DFT results

Crystal & Space group & System & Theory & Remark & Top optical phonon [cm-1] \\
\hline
tetragonal CaY₂InO & P4/mmm & - & SevenNet-0 (machine-learned potential) & without LO-TO splitting & 232 \\
rhombohedral Be₃CdZn₃Te₇ & R3m & - & PET-OMAD-S (machine-learned potential) & without LO-TO splitting & 481 \\
monoclinic Cd₃In₂GaP₃Se₃ & Cm & +0.8% equibiaxial strain in (010) & DFT (PBEsol) & without LO-TO splitting & 340 \\
orthorhombic Nb₃B₄ & Immm & under +1.5% shear between [010] and [001] & r2SCAN meta-GGA & without LO-TO splitting & 747 \\
tetragonal SrGa₃Si & I4mm & - & DFT (PBEsol) & without LO-TO splitting & 330 \\
Ag4O3 & I41/amd & - & DFT (PBEsol) & without LO-TO splitting & 537 \\
trigonal In₄Al₂PSb₅ & P3m1 & - & GAM & without LO-TO splitting & 316 \\
hexagonal BaHOCl & P6₃mc & - & r2SCAN meta-GGA & without LO-TO splitting & 3770 \\